First-principles data

Formula  Space group  System  Theory  Remark  Result  observed
orthorhombic Al3BSb2As2  Amm2  -  r2SCAN  -  heat of formation -0.12 eV/atom  -
tetragonal SrPbSSe  P4/mmm  -  r2SCAN  -  calculated Eg (direct) 1.229 eV  -
monoclinic In3Al3N5Sb  Cm  -  PET-OMAD-S (machine-learned potential)  -  heat of formation -0.43 eV/atom  -
triclinic Cs2ScInI4Br2  P-1  -  r2SCAN  doubtful  electron effective mass 2.88 m_e  -
hexagonal LiIBr2  P6_3/mmc  -  HSE06  -  cell volume per atom 31.8 Å³ per atom  -
Zr3In  P63/mmc  -  PBEsol  -  frequency of the lowest Γ-point optical mode (negative values denote imaginary frequencies) 84.42 1/cm; phonon-limited basal-plane resistivity at 300 K 97.35 μΩ-cm; phonon-induced electrical resistivity in the c direction at 300 K 38.29 μΩ-cm; electron-phonon mass enhancement parameter λ 0.442; electron MFP at 300 K 6.796 nm  -
rhombohedral B4PAs2Sb  R3m  -0.5% biaxial strain in the (11-20) plane  GFN1-xTB (tight binding)  -  strain energy per atom 0.764 meV per atom; direction-averaged in-plane stress σip (positive for tension) -1.815 GPa  -
orthorhombic Al3NPAs  Imm2  at 7.5 GPa  PBEsol  without LO-TO splitting  highest Γ-point phonon frequency 572 1/cm  -
trigonal BaInGeH  P3m1  -  PBEsol  -  cell volume per atom 22.8 Å³ per atom  -
tetragonal ZrCu5P (zirconium copper phosphide)  P4/mmm  on the lattice of ZrIr5P  r2SCAN  -  density of states within about 0.2 eV of the Fermi energy 0.669 states/eV per atom  -
rhombohedral FeMnO3 (iron manganese oxide)  R-3  -  LDA  -  density of states within about 0.2 eV of the Fermi energy 0.403 states/eV per atom; degree of spin polarisation around EF -99.19 %; maximum spin magnetic moment on a single atom 3.353 Bohr magnetons  -
tetragonal Cs2Na2SeTe  P4mm  -  LDA  -  static k value 8.7  -
rhombohedral Cs4BeAs2 (cesium beryllium arsenide)  R-3m  -  LAK  -  hole effective mass (harmonic mean over directions) 1.279 m_e  -
Mg6S5  C2/m  -  r2SCAN  -  electron effective mass 0.31 m_e  -
rhombohedral CdInPSe  R3m  -  PBEsol  -  cell volume per atom 26.6 Å³ per atom  -
monoclinic Au2AsPO8  C2  -  rMGGAC  -  calculated band gap Eg 2.57 eV  -
rhombohedral KN3 (potassium nitride)  R-3m  +2.25% shear strain between [1-100] and [11-20]  PBEsol  -  static k value 4.6  unstrained KN3 (I4/mcm): static permittivity 6.9
CaSnP2O8  C2/m  -  HSE06  -  heat of formation -2.44 eV/atom  -
hexagonal BaPtSb (barium platinum antimonide)  P-6m2  -  LDA  -  heat of formation -0.95 eV/atom  -
Mo2MnVPt4  Cmmm  -  r2SCAN  doubtful  net magnetization 0.31 μB/atom  -
rhombohedral Zn2TiSnO6 (zinc titanium tin oxide)  R3  on the lattice of Zn2HfSnO6  DD-r2SCANH+SOC  -  calculated Eg (direct) 5.062 eV  -
orthorhombic Zr2WSi6 (zirconium tungsten silicide)  C222  -  r2SCAN+rVV10  -  density of states within about 0.2 eV of the Fermi energy 0.225 states/eV per atom  -
rhombohedral RbBrCl2  R-3m  -  r2SCAN  -  heat of formation -1.25 eV/atom  RbBrCl2 (phase not stated): formation enthalpy -116.2 kcal/mol (298 K)
Y4Se5S  P-1  -  r2SCAN  -  mean interatomic distance between sulfur and its 4 nearest neighbouring atoms 2.795 Å  -